DFT results

Q: What does DFT (r2SCAN) give for tetragonal MgCu4Zn2Ga [P4/mmm, #123]?
A: The density is 7.564 g/cm³, the mean distance to the nearest neighbour is 2.553 Å, the lattice constant a is 4.155 Å, the lattice constant c is 6.090 Å and the mean distance from the Cu site to its 12 nearest neighbours is 2.693 Å.

Q: What does DFT (r2SCAN) give for LaAl2Si2 [P-3m1]?
A: The density is 3.797 g/cm³, the mean distance to the nearest neighbour is 2.640 Å, the lattice constant a is 4.224 Å, the lattice constant c is 7.049 Å and the mean distance from the Si site to its 4 nearest neighbours is 2.525 Å.

Task: estimate the DFT (r2SCAN) result for trigonal CaCu2AgZn2 [P-3m1, #164].
Answer: density 6.494 g/cm³, mean distance to the nearest neighbour 2.637 Å, lattice constant a 4.271 Å, lattice constant c 6.567 Å and mean distance from the Cu site to its 10 nearest neighbours 2.782 Å

Task: estimate the DFT (r2SCAN) result for monoclinic Mg4GeS2O3 [Cm, #8].
Answer: density 3.082 g/cm³, mean distance to the nearest neighbour 2.046 Å, lattice constant a 11.52 Å, lattice constant b 4.805 Å, lattice constant c 6.699 Å and β of the conventional cell 125.0 °

Task: estimate the DFT (r2SCAN) result for Ru5Cu3 [P-6m2].
Answer: density 11.13 g/cm³, mean distance to the nearest neighbour 2.571 Å, lattice constant a 2.674 Å, lattice constant c 16.76 Å and mean distance from the Cu site to its 12 nearest neighbours 2.618 Å

Task: estimate the DFT (r2SCAN) result for rhombohedral La6CoO12 [R-3, #148].
Answer: density 6.059 g/cm³, mean distance to the nearest neighbour 2.162 Å, lattice constant a 10.22 Å, lattice constant c 9.861 Å and mean distance from the La site to its 7 nearest neighbours 2.490 Å

Task: estimate the hybrid DFT (HSE06) result for trigonal Li6NBr3 [P-3m1, #164].
Answer: density 3.032 g/cm³, mean distance to the nearest neighbour 2.341 Å, lattice constant a 3.763 Å, lattice constant c 13.19 Å and mean distance from the Br site to its 6 nearest neighbours 2.680 Å

Q: What does DFT (r2SCAN) give for orthorhombic GaAl3N3As [Amm2, #38]?
A: The density is 4.223 g/cm³, the mean distance to the nearest neighbour is 1.999 Å, the lattice constant a is 3.308 Å, the lattice constant b is 6.808 Å, the lattice constant c is 9.345 Å and the mean distance from the As site to its 4 nearest neighbours is 2.267 Å.